r2SCAN+U predicts that Ba2CuO3 (Cmcm) has a computed VBM–CBM gap of 0.82 eV.